Relaxed structures from a DFT study of these cases:
- the sublimation Al2(C11H21N3Si2)2(Me)2(s) → Al2(C11H21N3Si2)2(Me)2(g) (C11H21N3Si2 has SMILES C[Si](C)(C)N=c1cccc([N-][Si](C)(C)C)[n-]1); molecular crystal
- the sublimation 1/2 Al2(C11H21N3Si2)2(Me)2(s) → AlC12H24N3Si2(g) (C11H21N3Si2 has SMILES C[Si](C)(C)N=c1cccc([N-][Si](C)(C)C)[n-]1); molecular crystal
- solid Al2(C11H21N3Si2)2(Me)2 (C11H21N3Si2 has SMILES C[Si](C)(C)N=c1cccc([N-][Si](C)(C)C)[n-]1); molecular crystal
- gaseous Al2(C11H21N3Si2)2(Me)2 (C11H21N3Si2 has SMILES C[Si](C)(C)N=c1cccc([N-][Si](C)(C)C)[n-]1)
- gaseous AlC12H24N3Si2, the monomer of Al2(C11H21N3Si2)2(Me)2 (C11H21N3Si2 has SMILES C[Si](C)(C)N=c1cccc([N-][Si](C)(C)C)[n-]1)

They can include metastable forms, forms that only their symmetry keeps from distorting, and reference structures, such as a clean host or a free molecule. Many lattices were held, and may come from another functional.

The crystal (AlC12H24N3Si2), relaxed in rev-vdW-DF2 with the lattice free:
{"group": "P2_1/c", "cell": {"a": 17.11, "b": 12.535, "c": 16.01, "beta": 91.89}, "sites": [["Al", "4e", 0.2269, 0.0493, 0.3275], ["Al", "4e", 0.3448, 0.6926, 0.9398], ["C", "4e", 0.0218, 0.0382, 0.118], ["C", "4e", 0.0375, 0.5082, 0.2055], ["C", "4e", 0.056, 0.2073, 0.2539], ["C", "4e", 0.0855, 0.6932, 0.9901], ["C", "4e", 0.1088, 0.5871, 0.9783], ["C", "4e", 0.1381, 0.7226, 0.4868], ["C", "4e", 0.1424, 0.6766, 0.6961], ["C", "4e", 0.1485, 0.2179, 0.5363], ["C", "4e", 0.1688, 0.5899, 0.7451], ["C", "4e", 0.1873, 0.5654, 0.9625], ["C", "4e", 0.193, 0.7374, 0.1875], ["C", "4e", 0.2169, 0.747, 0.4717], ["C", "4e", 0.2188, 0.0129, 0.8786], ["C", "4e", 0.2542, 0.0083, 0.0676], ["C", "4e", 0.2554, 0.0537, 0.6228], ["C", "4e", 0.2667, 0.7344, 0.2278], ["C", "4e", 0.2838, 0.1719, 0.2833], ["C", "4e", 0.2909, 0.6789, 0.778], ["C", "4e", 0.3229, 0.2099, 0.4956], ["C", "4e", 0.3888, 0.5085, 0.445], ["C", "4e", 0.4284, 0.6513, 0.02], ["C", "4e", 0.4367, 0.6248, 0.6682], ["C", "4e", 0.4728, 0.1103, 0.6644], ["C", "4e", 0.4834, 0.6715, 0.2664], ["H", "4e", 0.0022, 0.2494, 0.2329], ["H", "4e", 0.0048, 0.5449, 0.6039], ["H", "4e", 0.024, 0.7104, 0.0012], ["H", "4e", 0.0282, 0.5894, 0.4007], ["H", "4e", 0.0308, 0.5313, 0.1392], ["H", "4e", 0.042, 0.0793, 0.7086], ["H", "4e", 0.0651, 0.2228, 0.3215], ["H", "4e", 0.0668, 0.5216, 0.9774], ["H", "4e", 0.0709, 0.0598, 0.0785], ["H", "4e", 0.0847, 0.6755, 0.6651], ["H", "4e", 0.0933, 0.5415, 0.2302], ["H", "4e", 0.0976, 0.1709, 0.5554], ["H", "4e", 0.1056, 0.2425, 0.2214], ["H", "4e", 0.1197, 0.6403, 0.496], ["H", "4e", 0.1323, 0.2395, 0.9779], ["H", "4e", 0.157, 0.5085, 0.3864], ["H", "4e", 0.1604, 0.2217, 0.0852], ["H", "4e", 0.174, 0.6696, 0.1489], ["H", "4e", 0.1932, 0.5124, 0.5806], ["H", "4e", 0.2034, 0.0091, 0.6418], ["H", "4e", 0.2224, 0.1009, 0.8784], ["H", "4e", 0.2357, 0.5157, 0.3166], ["H", "4e", 0.2516, 0.2472, 0.2924], ["H", "4e", 0.2591, 0.0959, 0.0691], ["H", "4e", 0.2708, 0.1105, 0.6734], ["H", "4e", 0.2903, 0.162, 0.2153], ["H", "4e", 0.2913, 0.5242, 0.6191], ["H", "4e", 0.3043, 0.6645, 0.2234], ["H", "4e", 0.3044, 0.5027, 0.1171], ["H", "4e", 0.3106, 0.2354, 0.943], ["H", "4e", 0.3421, 0.2417, 0.0501], ["H", "4e", 0.3427, 0.1824, 0.312], ["H", "4e", 0.372, 0.1581, 0.4788], ["H", "4e", 0.3898, 0.6633, 0.6303], ["H", "4e", 0.3982, 0.0778, 0.9543], ["H", "4e", 0.4047, 0.5278, 0.3806], ["H", "4e", 0.4061, 0.6504, 0.0839], ["H", "4e", 0.4193, 0.1078, 0.7011], ["H", "4e", 0.423, 0.5391, 0.6733], ["H", "4e", 0.4295, 0.5507, 0.4884], ["H", "4e", 0.4379, 0.6186, 0.239], ["H", "4e", 0.4508, 0.5707, 0.0067], ["H", "4e", 0.4573, 0.1481, 0.6042], ["H", "4e", 0.465, 0.1656, 0.2729], ["H", "4e", 0.4788, 0.7063, 0.0209], ["H", "4e", 0.4908, 0.0276, 0.6523], ["H", "4e", 0.4914, 0.6321, 0.634], ["H", "4e", 0.4996, 0.1396, 0.1713], ["N", "4e", 0.135, 0.0052, 0.2638], ["N", "4e", 0.2168, 0.035, 0.4421], ["N", "4e", 0.2383, 0.6477, 0.9621], ["N", "4e", 0.2427, 0.5937, 0.7825], ["N", "4e", 0.2808, 0.684, 0.4627], ["N", "4e", 0.3604, 0.675, 0.826], ["Si", "4e", 0.0456, 0.0606, 0.2325], ["Si", "4e", 0.2353, 0.1277, 0.5223], ["Si", "4e", 0.2846, 0.5446, 0.4639], ["Si", "4e", 0.4498, 0.6859, 0.7748]]}

A free molecule (2 Al, 24 C, 48 H, 6 N and 4 Si atoms), relaxed in rev-vdW-DF2:
84
pbc="F F F"
H -3.849 0.254 -0.116
H 2.872 -1.402 2.162
H 1.605 -3.488 2.698
H -4.012 0.659 2.344
H -0.377 -4.156 1.344
H -2.009 1.352 3.655
H -4.121 0.119 -3.522
H -4.718 1.163 -2.208
H -4.522 1.823 -3.846
H -2.852 3.399 -1.016
H -2.771 4.086 -2.655
H -1.27 3.709 -1.772
H -1.748 2.395 -4.997
H -1.351 0.671 -4.831
H -0.267 1.902 -4.139
H 5.125 1.061 1.419
H 6.199 0.149 0.332
H 5.094 -0.72 1.419
H 3.819 -2.263 -1.009
H 5.014 -1.449 -2.045
H 3.279 -1.347 -2.437
H 3.41 1.793 -2.446
H 5.155 1.611 -2.142
H 4.174 2.648 -1.085
H -3.06 -3.061 -3.293
H -3.962 -1.999 -2.18
H -4.512 -3.668 -2.465
H -2.863 -6.074 -1.257
H -1.442 -5.476 -2.151
H -1.34 -5.754 -0.398
H -4.417 -4.147 0.669
H -2.915 -3.822 1.563
H -3.844 -2.47 0.881
H 0.446 4.305 4.238
H 0.686 3.516 5.817
H -0.807 3.23 4.897
H -0.24 0.113 5.048
H 1.259 0.435 5.948
H 1.306 -0.513 4.437
H 3.447 1.394 3.26
H 3.431 2.397 4.73
H 3.132 3.145 3.144
H 0.877 -0.546 -3.982
H -0.515 -1.571 -4.375
H 0.876 -2.266 -3.528
H 1.657 3.524 -1.326
H 2.525 3.934 0.164
H 0.779 4.212 0.06
C -2.987 0.605 0.45
C 2.036 -1.722 1.541
C 1.306 -2.88 1.84
C -3.059 0.819 1.832
C -1.762 0.798 -0.207
C 1.647 -0.934 0.449
C 0.196 -3.264 1.095
C -1.949 1.203 2.577
N 0.591 -1.338 -0.292
N -0.701 1.21 0.521
N -1.536 0.553 -1.564
N 2.242 0.278 0.085
N -1.199 -2.527 -0.884
N 0.515 1.722 2.318
C -4.078 1.138 -3.104
C -2.299 3.365 -1.969
C -1.323 1.641 -4.314
C 5.189 0.169 0.775
C 4.006 -1.358 -1.61
C 4.171 1.708 -1.655
C -3.62 -3.034 -2.343
C -1.998 -5.392 -1.203
C -3.52 -3.507 0.698
C 0.281 3.373 4.802
C 0.831 0.346 4.936
C 2.947 2.244 3.752
C 0.244 -1.365 -3.603
C 1.584 3.513 -0.227
C -0.174 -2.448 0.007
C -0.731 1.383 1.89
Si -2.303 1.64 -2.714
Si 3.872 0.204 -0.573
Si -2.555 -3.619 -0.913
Si 1.109 1.919 3.943
Al -0.542 -0.99 -1.848
Al 1.182 1.742 0.507

A free molecule (2 Al, 24 C, 48 H, 6 N and 4 Si atoms), relaxed in rev-vdW-DF2:
84
pbc="F F F"
H -3.848 0.171 -0.125
H 2.874 -1.377 2.166
H 1.641 -3.492 2.662
H -4.026 0.539 2.34
H -0.315 -4.179 1.278
H -2.043 1.259 3.666
H -4.17 0.128 -3.467
H -4.736 1.177 -2.142
H -4.565 1.834 -3.784
H -2.829 3.389 -0.974
H -2.8 4.084 -2.611
H -1.271 3.706 -1.776
H -1.425 0.671 -4.833
H -0.322 1.899 -4.165
H -1.823 2.396 -4.986
H 5.111 1.037 1.495
H 6.192 0.182 0.37
H 5.086 -0.743 1.408
H 3.303 -1.19 -2.486
H 3.813 -2.17 -1.09
H 5.031 -1.32 -2.069
H 3.429 1.947 -2.348
H 5.17 1.749 -2.033
H 4.178 2.738 -0.941
H -2.981 -3.063 -3.362
H -3.907 -2.029 -2.243
H -4.431 -3.702 -2.553
H -2.761 -6.1 -1.355
H -1.345 -5.475 -2.237
H -1.246 -5.769 -0.487
H -4.352 -4.212 0.577
H -2.86 -3.882 1.486
H -3.799 -2.532 0.813
H 3.411 1.416 3.282
H 3.374 2.393 4.769
H 3.061 3.162 3.195
H 0.354 4.248 4.315
H 0.605 3.429 5.877
H -0.88 3.136 4.946
H -0.251 0.028 5.039
H 1.242 0.36 5.945
H 1.306 -0.556 4.415
H 0.912 -0.455 -3.984
H -0.447 -1.512 -4.405
H 0.956 -2.181 -3.555
H 1.599 3.565 -1.282
H 2.444 3.984 0.219
H 0.692 4.221 0.1
C -2.995 0.535 0.448
C 2.051 -1.704 1.532
C 1.339 -2.878 1.809
C -3.076 0.728 1.833
C -1.774 0.764 -0.203
C 1.658 -0.908 0.446
C 0.244 -3.272 1.047
C -1.977 1.127 2.586
N 0.617 -1.321 -0.31
N -0.724 1.189 0.533
N -1.541 0.545 -1.564
N 2.238 0.318 0.104
N -1.145 -2.535 -0.935
N 0.475 1.705 2.341
C -4.112 1.146 -3.05
C -2.304 3.361 -1.943
C -1.382 1.64 -4.315
C 5.181 0.177 0.809
C 4.016 -1.241 -1.647
C 4.18 1.825 -1.553
C -3.548 -3.057 -2.417
C -1.906 -5.407 -1.292
C -3.463 -3.563 0.62
C 2.894 2.247 3.788
C 0.205 3.301 4.858
C 0.815 0.284 4.932
C 0.299 -1.296 -3.623
C 1.516 3.545 -0.184
C -0.13 -2.449 -0.034
C -0.762 1.344 1.904
Si -2.328 1.638 -2.695
Si 3.872 0.274 -0.543
Si -2.486 -3.645 -0.986
Si 1.063 1.882 3.97
Al -0.511 -0.97 -1.87
Al 1.148 1.759 0.534

A free molecule (1 Al, 12 C, 24 H, 3 N and 2 Si atoms), relaxed in rev-vdW-DF2:
42
pbc="F F F"
H 1.559 0.383 3.005
H 0.639 2.633 2.684
H -0.696 3.235 0.641
H 0.119 -2.351 -3.163
H -1.461 -1.721 -3.705
H -1.362 -2.86 -2.334
H 3.522 -1.008 3.491
H 3.436 -2.573 4.329
H 2.071 -1.442 4.433
H 0.126 -3.641 3.4
H 1.506 -4.767 3.446
H 0.542 -4.592 1.956
H 3.139 -3.938 0.348
H 4.1 -4.124 1.839
H 4.211 -2.624 0.885
H -3.368 0.945 -3.584
H -1.874 1.445 -4.423
H -3.264 2.545 -4.345
H -4.035 3.908 -1.587
H -4.164 2.273 -0.892
H -3.115 3.485 -0.125
H -1.439 4.789 -3.042
H -0.447 4.38 -1.624
H -0.07 3.66 -3.204
N 1.202 -1.668 1.155
C 0.985 0.616 2.11
C 0.466 1.87 1.92
C 0.79 -0.443 1.132
C -0.294 2.232 0.768
N 0.041 -0.03 0.021
N -1.167 1.229 -1.401
C -0.87 -2.005 -2.823
C -0.487 1.246 -0.168
C 2.846 -1.837 3.757
C 0.966 -4.045 2.812
C 3.52 -3.408 1.235
C -2.693 1.795 -3.775
C -3.467 3.102 -1.095
C -0.895 3.971 -2.543
Al -0.68 -0.533 -1.582
Si 2.101 -2.662 2.223
Si -2.041 2.53 -2.175

A free molecule (1 Al, 12 C, 24 H, 3 N and 2 Si atoms), relaxed in rev-vdW-DF2:
42
pbc="F F F"
H -1.715 -0.389 2.846
H -0.619 -2.571 2.619
H 0.887 -3.095 0.676
H 1.274 3.02 -2.316
H -0.037 2.347 -3.299
H 1.652 1.883 -3.641
H -4.578 1.47 1.263
H -4.797 2.131 2.901
H -4.006 0.554 2.674
H -1.499 1.615 4.298
H -2.326 3.177 4.507
H -0.702 3.117 3.78
H -1.796 4.732 1.357
H -3.413 4.758 2.108
H -3.204 4.138 0.449
H 3.647 -0.674 -3.418
H 2.244 -1.294 -4.33
H 3.703 -2.289 -4.152
H 4.4 -3.557 -1.324
H 4.383 -1.903 -0.666
H 3.374 -3.164 0.074
H 1.964 -4.634 -2.92
H 0.872 -4.284 -1.561
H 0.529 -3.609 -3.169
N -1.383 1.666 0.997
C -1.067 -0.588 1.993
C -0.45 -1.805 1.857
C -0.882 0.472 1.016
C 0.408 -2.122 0.763
N -0.033 0.104 -0.036
N 1.35 -1.082 -1.358
C 0.935 2.112 -2.839
C 0.593 -1.133 -0.172
C -4.106 1.567 2.254
C -1.673 2.598 3.833
C -2.744 4.18 1.45
C 3.048 -1.574 -3.63
C 3.754 -2.78 -0.885
C 1.337 -3.853 -2.461
Al 0.758 0.642 -1.596
Si -2.44 2.448 2.112
Si 2.358 -2.329 -2.056

A free molecule (1 Al, 12 C, 24 H, 3 N and 2 Si atoms), relaxed in rev-vdW-DF2:
42
pbc="F F F"
H -2.807 1.562 0.714
H -2.309 0.41 2.893
H -0.317 -0.99 3.183
H 2.282 0.894 -3.564
H 1.468 -0.635 -3.951
H 2.745 -0.603 -2.708
H -3.797 0.506 -2.916
H -4.563 2.114 -2.905
H -4.228 1.274 -1.373
H -2.575 3.836 -0.418
H -2.965 4.604 -1.974
H -1.268 4.444 -1.457
H -0.474 2.963 -4.064
H -2.135 3.133 -4.669
H -1.388 1.524 -4.592
H 4.517 -2.312 1.359
H 3.597 -3.724 0.792
H 4.349 -3.743 2.409
H 3.258 -1.949 4.649
H 3.373 -0.503 3.617
H 1.833 -0.911 4.406
H 1.632 -4.439 3.667
H 0.194 -3.427 3.396
H 0.847 -4.413 2.07
N -0.991 1.237 -1.523
C -1.918 0.945 0.828
C -1.617 0.282 2.055
C -1.025 0.758 -0.199
C -0.506 -0.502 2.227
N 0.105 -0.039 -0.027
N 1.537 -1.417 1.149
C 1.898 -0.042 -3.129
C 0.45 -0.712 1.152
C -3.836 1.469 -2.383
C -2.248 3.94 -1.464
C -1.47 2.491 -4.069
C 3.825 -3.108 1.677
C 2.717 -1.339 3.907
C 1.126 -3.79 2.934
Al 0.577 0.308 -1.76
Si -2.142 2.277 -2.329
Si 2.252 -2.372 2.394

A free molecule (1 Al, 12 C, 24 H, 3 N and 2 Si atoms, net moment 2 μB), relaxed in rev-vdW-DF2:
42
pbc="F F F"
H 1.428 0.225 2.979
H 0.396 2.48 2.745
H -0.803 3.09 0.634
H -1.327 -2.952 -1.986
H -2.22 -1.917 -3.12
H -2.51 -1.771 -1.364
H 3.362 -0.983 3.684
H 3.329 -2.617 4.375
H 1.855 -1.629 4.393
H 0.309 -3.932 2.946
H 1.801 -4.901 3.056
H 0.992 -4.674 1.479
H 3.64 -3.563 0.248
H 4.477 -3.779 1.812
H 4.471 -2.187 1.011
H -3.06 0.985 -3.814
H -1.544 1.592 -4.526
H -2.989 2.631 -4.488
H -4.025 3.723 -1.711
H -4.043 2.062 -1.07
H -3.145 3.338 -0.217
H -1.366 4.865 -2.97
H -0.474 4.459 -1.488
H 0.077 3.823 -3.054
N 1.365 -1.672 1.024
C 0.912 0.501 2.061
C 0.326 1.762 1.925
C 0.844 -0.475 0.996
C -0.347 2.109 0.761
N 0.158 -0.089 -0.139
N -0.995 1.237 -1.504
C -1.734 -1.939 -2.132
C -0.429 1.135 -0.289
C 2.742 -1.887 3.792
C 1.249 -4.182 2.429
C 3.866 -3.085 1.212
C -2.421 1.876 -3.922
C -3.413 2.953 -1.214
C -0.817 4.06 -2.455
Al -0.32 -0.569 -1.969
Si 2.282 -2.642 2.121
Si -1.9 2.537 -2.25

A free molecule (1 Al, 12 C, 24 H, 3 N and 2 Si atoms, net moment 2 μB), relaxed in rev-vdW-DF2:
42
pbc="F F F"
H -2.593 -2.365 2.187
H -1.294 -1.303 4.063
H 0.608 0.235 3.506
H -0.543 2.24 -1.581
H -0.183 1.314 -3.066
H 1.067 2.34 -2.339
H 0.046 -1.572 -2.779
H -0.949 -2.329 -4.049
H -0.356 -3.297 -2.675
H -3.244 -4.263 -2.222
H -3.798 -3.262 -3.587
H -4.56 -3.093 -1.983
H -4.007 -0.088 -1.983
H -3.194 -0.173 -3.567
H -2.359 0.562 -2.174
H 3.979 1.74 -0.395
H 4.355 3.128 0.653
H 2.898 3.156 -0.368
H 2.485 3.733 3.126
H 1.052 3.676 2.07
H 1.137 2.644 3.516
H 4.467 1.264 3.17
H 3.115 0.169 3.532
H 4.14 -0.13 2.11
N -2.187 -2.029 -0.305
C -1.754 -1.698 1.991
C -1.033 -1.099 3.023
C -1.447 -1.45 0.601
C 0.017 -0.243 2.725
N -0.386 -0.589 0.339
N 1.335 0.747 0.852
C 0.233 1.656 -2.106
C 0.333 0.002 1.349
C -0.755 -2.31 -2.963
C -3.604 -3.261 -2.503
C -3.036 -0.249 -2.478
C 3.534 2.509 0.257
C 1.728 3.063 2.687
C 3.665 0.66 2.714
Al 0.891 0.18 -0.964
Si -2.352 -1.947 -2.03
Si 2.55 1.731 1.647

A free molecule (1 Al, 12 C, 24 H, 3 N and 2 Si atoms, net moment 2 μB), relaxed in rev-vdW-DF2:
42
pbc="F F F"
H 3.225 0.065 -0.469
H 3.036 1.415 1.631
H 0.791 1.912 2.59
H -1.378 -3.02 -0.466
H -2.139 -3.06 -2.081
H -2.969 -2.258 -0.73
H 0.467 -3.314 -3.684
H 1.725 -2.994 -4.902
H 0.387 -1.84 -4.681
H 2.46 0.457 -4.221
H 3.809 -0.689 -4.416
H 3.7 0.317 -2.954
H 3.792 -2.287 -1.161
H 3.896 -3.289 -2.625
H 2.598 -3.576 -1.44
H -4.036 0.119 2.942
H -3.949 1.072 4.452
H -2.712 -0.161 4.098
H -1.846 3.242 4.812
H -0.549 2.058 4.558
H -0.596 3.562 3.594
H -4.033 3.721 2.742
H -2.835 3.969 1.445
H -4.111 2.743 1.249
N 0.901 -0.898 -1.779
C 2.254 0.294 -0.029
C 2.137 1.047 1.132
C 1.053 -0.182 -0.651
C 0.881 1.335 1.672
N -0.166 0.121 -0.113
N -1.547 1.093 1.456
C -1.982 -2.439 -1.185
C -0.331 0.87 1.036
C 1.072 -2.521 -4.151
C 3.107 -0.255 -3.685
C 3.194 -2.793 -1.936
C -3.351 0.614 3.647
C -1.216 2.767 4.041
C -3.429 3.208 1.976
Al -1.068 -0.74 -1.614
Si 2.078 -1.6 -2.868
Si -2.318 1.914 2.766
